Calculated properties

compound & space group & system & method & remark & ⁶⁹Ga principal hyperfine coupling constant (smallest in magnitude) [MHz] & ⁶⁹Ga A-tensor eigenvalue of intermediate magnitude [MHz] & ⁶⁹Ga principal hyperfine coupling constant (largest in magnitude) [MHz] \\
\hline
wurtzite gallium nitride & P63mc, #186 & Re_Ga defect, charge +1, spin 1/2, about Cs symmetry, nucleus: Ga with 4 N at 1.93 to 1.97 Å, 3.15 Å from the atom with the most spin & HSE06 & the isotropic part lacks core polarization & -6.30 & -7.59 & -8.04 \\
monoclinic gallium oxide & - & S_O-V_O complex, charge +1, spin 1/2, on the O site with 3 Ga at a mean 1.91 Å and the O site with 3 Ga at a mean 1.91 Å, about C1 symmetry, nucleus: Ga with 5 O at 1.90 to 2.02 Å, 3.54 Å from the atom with the most spin & HSE06 & this charge is never the stable one; the isotropic part lacks core polarization & 95.1 & 95.3 & 115 \\
zinc blende gallium arsenide & - & O_As-S_As complex, charge +1, spin 1/2, about Cs symmetry, nucleus: Ga with 4 As at 2.45 Å, 4.08 Å from the atom with the most spin, mean of 2 alike & HSE06 & this charge is never the stable one; the isotropic part lacks core polarization & 73.0 & 74.7 & 92.6 \\
α-alumina & - & C_O-Ga_Al complex, charge +3, spin 1/2, about C1 symmetry, nucleus: Ga with 5 O at 1.91 to 2.05 Å and 1 C at 2.12 Å, part of the defect, 2.12 Å from the atom with the most spin & HSE06 & the isotropic part lacks core polarization & 76.6 & 79.0 & 135 \\